Calculated properties

Formula	Space group	Case	Method	Remark	Result
beta-carborundum	-	F at an interstitial site, charge +1, no free-carrier scattering, 1e20 defects/cm³	r2SCAN + T-matrix and Boltzmann transport	this method missed its lab check on dopants that give free carriers; the defect's scattering is probably a little low; rough, as an atom is too loosely held to be harmonic	mean phonon-defect scattering rate at 2 THz (force-constant perturbation only) 0.036 ns⁻¹; mean phonon-defect scattering rate at 3 THz (force-constant perturbation only) 0.24 ns⁻¹; mean phonon-defect scattering rate at 4 THz (force-constant perturbation only) 1.3 ns⁻¹; mean phonon-defect scattering rate at 6 THz (force-constant perturbation only) 85 ns⁻¹; mean phonon-defect scattering rate at 8 THz (force-constant perturbation only) 90 ns⁻¹; mean phonon-defect scattering rate at 12 THz (force-constant perturbation only) 55 ns⁻¹
c-elemental silicon	-	substitutional Mg dopant, charge -2, no free-carrier scattering, 1e20 defects/cm³	PBEsol (partly with r2SCAN force constants) + T-matrix and Boltzmann transport	the same calculation in r2SCAN missed its lab check on dopants that give free carriers	mean phonon-defect scattering rate at 1 THz (force-constant perturbation only) 0.32 ns⁻¹; mean phonon-defect scattering rate at 1.5 THz (force-constant perturbation only) 1.9 ns⁻¹; mean phonon-defect scattering rate at 2 THz (force-constant perturbation only) 13 ns⁻¹; mean phonon-defect scattering rate at 3 THz (force-constant perturbation only) 200 ns⁻¹; mean phonon-defect scattering rate at 4 THz (force-constant perturbation only) 150 ns⁻¹; mean phonon-defect scattering rate at 6 THz (force-constant perturbation only) 100 ns⁻¹
diamond (carbon)	-	substitutional N dopant, charge -1, no free-carrier scattering, 1e20 defects/cm³	r2SCAN + T-matrix and Boltzmann transport	this method missed its lab check on dopants that give free carriers	mean phonon-defect scattering rate at 4 THz (force-constant perturbation only) 0.20 ns⁻¹; mean phonon-defect scattering rate at 6 THz (force-constant perturbation only) 1.2 ns⁻¹; mean phonon-defect scattering rate at 8 THz (force-constant perturbation only) 4.5 ns⁻¹; mean phonon-defect scattering rate at 12 THz (force-constant perturbation only) 41 ns⁻¹; mean phonon-defect scattering rate at 16 THz (force-constant perturbation only) 120 ns⁻¹; mean phonon-defect scattering rate at 24 THz (force-constant perturbation only) 62 ns⁻¹
IGZO (ZnInGaO$_4$)	R3m, #160	In-site vanadium, ordered model, charge +2, no free-carrier scattering, 1e20 defects/cm³	PBEsol (partly with r2SCAN force constants) + T-matrix and Boltzmann transport	the same calculation in r2SCAN missed its lab check on dopants that give free carriers; the defect's scattering is probably a little low; the change in the bonds probably reaches beyond the atoms calculated; the real, disordered material conducts heat much less well	mean phonon-defect scattering rate at 0.5 THz (force-constant perturbation only) 0.078 ns⁻¹; mean phonon-defect scattering rate at 1 THz (force-constant perturbation only) 1.1 ns⁻¹; mean phonon-defect scattering rate at 1.5 THz (force-constant perturbation only) 6.9 ns⁻¹; mean phonon-defect scattering rate at 2 THz (force-constant perturbation only) 37 ns⁻¹; mean phonon-defect scattering rate at 3 THz (force-constant perturbation only) 96 ns⁻¹; mean phonon-defect scattering rate at 4 THz (force-constant perturbation only) 95 ns⁻¹
zincblende aluminium arsenide	F$\bar{4}$3m, #216	Al-site Ru, charge +1, no free-carrier scattering, 1e20 defects/cm³	HSE06 (partly with r2SCAN force constants) + T-matrix and Boltzmann transport	the same calculation in r2SCAN missed its lab check on dopants that give free carriers; the defect's scattering is probably a little low	mean phonon-defect scattering rate at 0.5 THz (force-constant perturbation only) 0.0020 ns⁻¹; mean phonon-defect scattering rate at 1 THz (force-constant perturbation only) 0.031 ns⁻¹; mean phonon-defect scattering rate at 1.5 THz (force-constant perturbation only) 0.24 ns⁻¹; mean phonon-defect scattering rate at 2 THz (force-constant perturbation only) 1.8 ns⁻¹; mean phonon-defect scattering rate at 3 THz (force-constant perturbation only) 13 ns⁻¹; mean phonon-defect scattering rate at 4 THz (force-constant perturbation only) 20 ns⁻¹
β-gallium sesquioxide	-	Ga-site Sb, octahedral Ga site, charge +2, no free-carrier scattering, 1e20 defects/cm³	PBEsol (partly with r2SCAN force constants) + T-matrix and Boltzmann transport	the same calculation in r2SCAN missed its lab check on dopants that give free carriers; the defect's scattering is probably a little low	mean phonon-defect scattering rate at 1.5 THz (force-constant perturbation only) 0.73 ns⁻¹; mean phonon-defect scattering rate at 2 THz (force-constant perturbation only) 4.4 ns⁻¹; mean phonon-defect scattering rate at 3 THz (force-constant perturbation only) 19 ns⁻¹; mean phonon-defect scattering rate at 4 THz (force-constant perturbation only) 42 ns⁻¹; mean phonon-defect scattering rate at 6 THz (force-constant perturbation only) 58 ns⁻¹
alpha-Al2O3	R-3c	interstitial H, charge -1, no free-carrier scattering, 1e20 defects/cm³	r2SCAN + T-matrix and Boltzmann transport	this method missed its lab check on dopants that give free carriers; the defect's scattering is probably a little low	mean phonon-defect scattering rate at 2 THz (force-constant perturbation only) 0.72 ns⁻¹; mean phonon-defect scattering rate at 3 THz (force-constant perturbation only) 3.8 ns⁻¹; mean phonon-defect scattering rate at 4 THz (force-constant perturbation only) 12 ns⁻¹; mean phonon-defect scattering rate at 6 THz (force-constant perturbation only) 110 ns⁻¹; mean phonon-defect scattering rate at 8 THz (force-constant perturbation only) 120 ns⁻¹; mean phonon-defect scattering rate at 12 THz (force-constant perturbation only) 140 ns⁻¹
monoclinic zirconium(IV) oxide	-	Zr-site Zn, charge -2, no free-carrier scattering, 1e20 defects/cm³	HSE06 (partly with r2SCAN force constants) + T-matrix and Boltzmann transport	the same calculation in r2SCAN missed its lab check on dopants that give free carriers; the defect's scattering is probably a little low; the host's anharmonic force constants fit less well than usual	mean phonon-defect scattering rate at 1.5 THz (force-constant perturbation only) 6.3 ns⁻¹; mean phonon-defect scattering rate at 2 THz (force-constant perturbation only) 36 ns⁻¹; mean phonon-defect scattering rate at 3 THz (force-constant perturbation only) 160 ns⁻¹; mean phonon-defect scattering rate at 4 THz (force-constant perturbation only) 130 ns⁻¹; mean phonon-defect scattering rate at 6 THz (force-constant perturbation only) 120 ns⁻¹; mean phonon-defect scattering rate at 8 THz (force-constant perturbation only) 140 ns⁻¹
β-Si3N4	P63/m	interstitial O, neutral, 1e20 defects/cm³	r2SCAN + T-matrix and Boltzmann transport	this method missed its lab check; this method makes the pure crystal's conductivity far too high	mean phonon-defect scattering rate at 2 THz (force-constant perturbation only) 0.11 ns⁻¹; mean phonon-defect scattering rate at 3 THz (force-constant perturbation only) 2.6 ns⁻¹; mean phonon-defect scattering rate at 4 THz (force-constant perturbation only) 2.0 ns⁻¹; mean phonon-defect scattering rate at 6 THz (force-constant perturbation only) 15 ns⁻¹; mean phonon-defect scattering rate at 8 THz (force-constant perturbation only) 44 ns⁻¹; mean phonon-defect scattering rate at 12 THz (force-constant perturbation only) 57 ns⁻¹
diamond-cubic germanium	Fd$\bar{3}$m, #227	substitutional Pd dopant, neutral, 1e20 defects/cm³	PBEsol (partly with r2SCAN force constants) + T-matrix and Boltzmann transport	the same calculation in r2SCAN missed its lab check; the change in the bonds probably reaches beyond the atoms calculated; rough, as its electronic state depends on the k-points; the host's gap nearly or wholly closes in this functional; rough, as an atom is too loosely held to be harmonic; the force constants are rough	mean phonon-defect scattering rate at 0.5 THz (force-constant perturbation only) 91 ns⁻¹; mean phonon-defect scattering rate at 1 THz (force-constant perturbation only) 61 ns⁻¹; mean phonon-defect scattering rate at 1.5 THz (force-constant perturbation only) 27 ns⁻¹; mean phonon-defect scattering rate at 2 THz (force-constant perturbation only) 62 ns⁻¹; mean phonon-defect scattering rate at 3 THz (force-constant perturbation only) 76 ns⁻¹; mean phonon-defect scattering rate at 4 THz (force-constant perturbation only) 11 ns⁻¹
wurtzite aluminium nitride	-	Al-site Sb, charge +2, no free-carrier scattering, 1e20 defects/cm³	r2SCAN + T-matrix and Boltzmann transport	this method missed its lab check on dopants that give free carriers; the defect's scattering is probably a little low	mean phonon-defect scattering rate at 2 THz (force-constant perturbation only) 0.10 ns⁻¹; mean phonon-defect scattering rate at 3 THz (force-constant perturbation only) 0.64 ns⁻¹; mean phonon-defect scattering rate at 4 THz (force-constant perturbation only) 2.2 ns⁻¹; mean phonon-defect scattering rate at 6 THz (force-constant perturbation only) 14 ns⁻¹; mean phonon-defect scattering rate at 8 THz (force-constant perturbation only) 65 ns⁻¹; mean phonon-defect scattering rate at 12 THz (force-constant perturbation only) 37 ns⁻¹
zincblende gallium monophosphide	-	F at an interstitial site, charge -1, no free-carrier scattering, 1e20 defects/cm³	PBEsol (partly with r2SCAN force constants) + T-matrix and Boltzmann transport	the same calculation in r2SCAN missed its lab check on dopants that give free carriers; the defect's scattering is probably a little low	mean phonon-defect scattering rate at 0.5 THz (force-constant perturbation only) 0.012 ns⁻¹; mean phonon-defect scattering rate at 1 THz (force-constant perturbation only) 0.22 ns⁻¹; mean phonon-defect scattering rate at 1.5 THz (force-constant perturbation only) 1.8 ns⁻¹; mean phonon-defect scattering rate at 2 THz (force-constant perturbation only) 31 ns⁻¹; mean phonon-defect scattering rate at 3 THz (force-constant perturbation only) 53 ns⁻¹